We ran DFT-PBEsol on Si3CGe2 [Cm, No. 8] ((010)-plane biaxial strain: +1%) and found that its volume is 17.3 Å³/atom.

When a sheet of Sn2PtSSe5 is calculated with DFT (LDA) (remark: doubtful), the electron affinity is 4.98 eV.

When CoAl3 [P4/mmm, No. 123] ((001)-plane biaxial strain: +2.4%) is calculated with DFT-PBEsol (remark: doubtful), the energy relative to the unstrained cell is 9.811 meV/atom.

We ran DFT-PBE on Y2Ru3Ni [R-3m] (+3% biaxial strain in the (11-20) plane) and found that its density of states within about 0.2 eV of the Fermi level is 0.803 states/eV per atom.